DFT results

Compound  Symmetry  System  Functional  Remark  Result
SnGe5S2Te4  Cm  uniaxially strained by -1% along [100]  PET-MAD-S 1.6 (machine-learned potential)  without LO-TO splitting  ω_max(Γ) 219 cm⁻¹
intermetallic Mg8Cu2AlZn  P422  uniaxially strained by +1% along [001]  HSE06  -  volume per atom 19.5 Å^3/atom
magnesium copper telluride MgCuTe2  Amm2  -  PET-MAD-S 1.6 (machine-learned potential)  -  E_form -0.38 eV/atom
gold indium germanide AuInGe  F-43m  -  PBEsol  -  density of states within about 0.2 eV of the Fermi energy 0.362 states/eV per atom; ⟨vF⟩ 9.127 10⁵ m/s; elastic constant C11 69.40 GPa; elastic constant C12 74.68 GPa; elastic constant C44 -15.96 GPa
Ca2MgTe3  P-3m1  -  HSE06  -  computed lowest direct band-gap energy E_dir 3.183 eV
ordered ZnS0.25Se0.5Te0.25  P3m1  -  r²SCAN  -  density 5.150 g/cm³; mean nearest-neighbour distance 2.436 Å; lattice parameter along the a axis 4.034 Å; cell length c 13.25 Å; average distance from the Zn site to its 4 nearest neighbors 2.478 Å
La2CoCuC  P4/mmm  -  r²SCAN  -  volume per atom 20.3 Å^3/atom
ScAlSn  Cmcm  -  rSCAN  -  density of states within about 0.2 eV of the Fermi energy 0.387 states/eV per atom
YInSTe  R3m  -  MACE-MPA-0 (machine-learned potential)  without LO-TO splitting  ω_max(Γ) 209 cm⁻¹
zirconium tungsten nitride ZrWN2  P-6  -  HSE06  doubtful: it includes the strain energy of another functional's geometry  E_form -1.04 eV/atom
AsF3  Pna2_1  -  r²SCAN+D3(BJ)  without LO-TO splitting  ω_max(Γ) 707 cm⁻¹
Ga2AlB3N2P4  Cm  -0.75% biaxial strain in the (001) plane  GLLB-SC  -  computed lowest direct band-gap energy E_dir 0.441 eV
In2Se2BrI  Cm  -  rVV10  doubtful: it relaxed to a cell whose proportions differ from the given one's by over 8%  frequency of the lowest Γ-point optical mode (negative values denote imaginary frequencies) 21.01 cm⁻¹
ordered Sn0.5Ge0.5C3  P3m1  -  HSE06  -  density of states within about 0.2 eV of the Fermi energy 0.063 states/eV per atom; Hill-averaged shear modulus GH 136.7 GPa; E_VRH 340.4 GPa; elastic constant C11 373.1 GPa; elastic constant C12 143.9 GPa; elastic constant C13 87.17 GPa
Au3Ag2  C2/m  -1.2% biaxial strain in the (001) plane  SevenNet-l3i5 (machine-learned potential)  -  frequency of the lowest Γ-point optical mode (negative values denote imaginary frequencies) 52.94 cm⁻¹
TaNbSiC3  P3m1  same cell size and shape as TaCrSiC3  r²SCAN  -  mean nearest-neighbour distance 1.945 Å; average distance from the Nb site to its 4 nearest neighbors 2.034 Å